{"compound": "Ru₄GeSi₃", "space_group": "P2₁", "method": "GGA-PBE", "mean distance from the Ru site to its 13 nearest neighbours [Å]": 2.733}